With SevenNet-0 (machine-learned potential), we obtain for Mo2WPd3AlGe2 in Pm an energy of formation of -0.19 eV per atom.
Calculations on TiSiC2 in R3m (R3m chemical order, 12% hetero-pairs) with PET-OMAD-S (machine-learned potential) yield an energy of formation of -0.14 eV per atom.
Calculations on WTa3As4 in P-1 with TM (remark: doubtful: it includes the strain energy of another functional's geometry) yield an energy of formation of -0.44 eV per atom.
With DFT-r2SCAN, we obtain for Ni2Pt3CoSi3 in Imm2 an energy of formation of -0.18 eV per atom.
With RPA@r²SCAN, we obtain for CuZrSiP in P4/nmm an energy of formation of -0.75 eV per atom.
With DFT-r2SCAN, we obtain for Pb7Si2C3 in P3m1 an energy of formation of 0.73 eV per atom.
Calculations on Pb2GeSi in R3m with DFT-PBEsol yield an energy of formation of 0.37 eV per atom.
Calculations on LaMgSrBaTe4 in P2/m with MS0 (remark: doubtful: it includes the strain energy of another functional's geometry) yield an energy of formation of -1.52 eV per atom.
Calculations on Zr4C3P in R-3m with TM yield an energy of formation of -1.09 eV per atom.
Calculations on Pt2Mo2Se5Te3 in Pm with r²SCAN+rVV10 (remark: doubtful: it includes the strain energy of another functional's geometry) yield an energy of formation of -0.27 eV per atom.
Calculations on Y2Si2S7 in C2/m with DFT-PBEsol yield an energy of formation of -1.19 eV per atom.
Calculations on GaScY2N4 in Fmmm with DFT-r2SCAN yield an energy of formation of -1.50 eV per atom.
Calculations on HfPt2S6 in C2/m with rev-vdW-DF2 yield an energy of formation of -0.85 eV per atom.
With SevenNet-l3i5 (machine-learned potential), we obtain for Rh2Nb in P63/mmc an energy of formation of -0.21 eV per atom.
With SevenNet-l3i5 (machine-learned potential), we obtain for Zr4HfC4N in I4/mmm an energy of formation of -1.09 eV per atom.
With DFT-r2SCAN, we obtain for Zn2Hg2MgTe5 in Imm2 an energy of formation of -0.50 eV per atom.
With PET-OMat-S (machine-learned potential), we obtain for Bi2CdSn2 in I4/mmm an energy of formation of 0.16 eV per atom.
With DFT-HSE06, we obtain for Al3B2As4Sb in Cm (remark: doubtful: it includes the strain energy of another functional's geometry) an energy of formation of -0.22 eV per atom.
With WC, we obtain for Mg3BN3 in P4/mmm an energy of formation of -1.04 eV per atom.
With rVV10, we obtain for C22H15Cl2O6P in P1 an energy of formation of -0.36 eV per atom.
Calculations on PbCd4S5 in R3m with PET-MAD-S 1.6 (machine-learned potential) yield an energy of formation of -0.74 eV per atom.
With vdW-DF-cx, we obtain for SnZnSSe in P63mc (remark: doubtful: it includes the strain energy of another functional's geometry) an energy of formation of -0.39 eV per atom.
Calculations on SnAuAg2 in P3m1 with DFT (LDA) yield an energy of formation of 0.09 eV per atom.
Calculations on C6H9N3Se2 in P21 with rVV10 yield an energy of formation of -0.03 eV per atom.